DFT-PBEsol gives Hf1 N8 V1 Zr6 [No. 10] a V-site bond length averaged over the 6 nearest neighbours of 2.193 Å.
DFT-PBE predicts that N5 Nb3 V2 [No. 12] (remark: not the ground state) has a V-site bond length averaged over the 6 nearest neighbours of 2.127 Å.
DFT-PBE gives O8 Ta1 Ti1 V2 [No. 6] a V-site bond length averaged over the 6 nearest neighbours of 1.989 Å.
rev-vdW-DF2 gives Mo1 Se6 Te2 V3 [No. 6] a V-site bond length averaged over the 6 nearest neighbours of 2.540 Å.